Computed values

| compound | case | theory | remark | result |
|---|---|---|---|---|
| hexagonal La₂O₃(0001) surface with a hydroxyl density of 10.0 OH/nm² | reaction Ru(tmm)(CO)3 → Ru(tmm)(CO)2* + CO (Ru(tmm)(CO)3 = tricarbonyl(trimethylenemethane)ruthenium), surface cell area 1.20 nm², p = 10 Pa | transition-state theory on r2SCAN+rVV10 | this method missed its lab check on sticking probabilities; a lower path may exist; includes a rearrangement of the surface; other bonds change too; the slab has a lower form; the surface has many forms, and lower ones may exist; with estimated vibrations | base-10 logarithm of the per-site net rate in s⁻¹ at 150 °C, assuming no competing reactions -11.5; base-10 logarithm of the per-site net rate in s⁻¹ at 250 °C, assuming no competing reactions -9.6; base-10 logarithm of the per-site net rate in s⁻¹ at 350 °C, assuming no competing reactions -8.3; base-10 logarithm of the per-site net rate in s⁻¹ at 450 °C, assuming no competing reactions -7.3 |
| native copper oxide modeled as Cu₂O(100) with 5.6 bridging OH nm⁻² | reaction O-H* + Ru(EtCp)2 → O-Ru(EtCp)* + EtCpH (Ru(EtCp)2 = bis(ethylcyclopentadienyl)ruthenium), surface cell area 1.43 nm², p = 10 Pa | transition-state theory on HSE06-D3(BJ)//r2SCAN+rVV10 | r2SCAN+rVV10 missed its lab check on sticking probabilities | base-10 logarithm of the per-site net rate in s⁻¹ at 150 °C, assuming no competing reactions -16.4; base-10 logarithm of the per-site net rate in s⁻¹ at 250 °C, assuming no competing reactions -13.0; base-10 logarithm of the per-site net rate in s⁻¹ at 350 °C, assuming no competing reactions -11.0; base-10 logarithm of the per-site net rate in s⁻¹ at 450 °C, assuming no competing reactions -9.6 |
| clean Ru(0001) | reaction [C4H9S]* + TiBr4 → Br* + [C4H9S]TiBr3 at a full inhibitor layer of butanethiol (bound by BuSH → C4H9S* + ½ H2; 5.7 per nm²), surface cell area 1.57 nm², p = 10 Pa | transition-state theory on optB88-vdW//r2SCAN+rVV10 | not checked against measurements; from a constrained structure, not a true saddle; the top may be a constrained point on the way into the layer; with estimated vibrations | base-10 logarithm of the per-site net rate in s⁻¹ at 250 °C, assuming no competing reactions -23.4; base-10 logarithm of the per-site net rate in s⁻¹ at 400 °C, assuming no competing reactions -18.3; base-10 logarithm of the per-site net rate in s⁻¹ at 550 °C, assuming no competing reactions -14.9 |
| bare TiN(100) | inhibitor layer of phenol (bound by phenol → C6H5O* + ½ H2), 1.78 nm² cell | r2SCAN+rVV10 | this method missed its lab check on layers' densities and losses; its electronic state is in doubt | θ_sat, until sites run out or further molecules gain over 1.3 eV less than the first 5.6 molecules per nm² |
| clean Cu(111) | reaction [C4H9S]* + RuCpEt(CO)2 → Et* + [C4H9S]Ru(C5H5)(CO)2 (RuCpEt(CO)2 = dicarbonyl(cyclopentadienyl)(ethyl)ruthenium) at a full inhibitor layer of butanethiol (bound by BuSH → C4H9S* + ½ H2; 6.1 per nm²), less one molecule per cell,, surface cell area 1.48 nm², p = 10 Pa | transition-state theory on r2SCAN+rVV10 | not checked against measurements; from a constrained structure, not a true saddle; with estimated vibrations | lg(A/s⁻¹) for the forward reaction of the adsorbed reactant, T = 250 °C 12.2; log10 of the forward rate constant from the adsorbed state (s⁻¹) at 250 °C -27.6 |
| hydroxylated monoclinic HfO2(-111), with 2.3 terminal OH and 2.3 bridging OH per nm² | reaction O-H* + Ru(EtCp)2 → O-Ru(EtCp)* + EtCpH (Ru(EtCp)2 = bis(ethylcyclopentadienyl)ruthenium) at a full inhibitor layer of aniline (bound by aniline + OH* → C6H6N* + H2O; 4.6 per nm²), less one molecule per cell,, 1.31 nm² cell | r2SCAN+rVV10 | not checked against measurements; from a constrained structure, not a true saddle | apparent barrier (transition state vs. separated reactants) 5.62 eV; Ea from the adsorbed state 6.44 eV; change in transition-state energy due to the inhibitor (inhibited − uninhibited, most favorable site on each) 4.70 eV |
| a-SiO₂ slab with 4.1 surface OH per nm² | reaction O-H* + CoCp(CO)2 → O-Co(CO)2* + CpH (CoCp(CO)2 = dicarbonyl(cyclopentadienyl)cobalt) at a full inhibitor layer of acetic acid (bound by AcOH + OH* → C2H3O2* + H2O; 3.4 per nm²), 1.45 nm² supercell | ωB97M-V//r2SCAN+rVV10 | not checked against measurements; one patch of a glass that a learned potential made; the slab has a lower form | reaction energy with the products still adsorbed, referenced to the separated reactants 1.44 eV; E(separated products) − E(separated reactants) 1.29 eV |
| a-Al₂O₃ with 7.2 F/nm² | bis(ethylbenzene)molybdenum adsorbed, surface cell area 2.22 nm², p = 10 Pa | transition-state theory on HSE06-D3(BJ)//r2SCAN+rVV10 | not checked against measurements; a structure isn't fully relaxed; one patch of a glass that a learned potential made; the slab has a lower form | base-10 logarithm of the equilibrium fractional coverage of the intact adsorbate at 250 °C, without reactions -1.9 |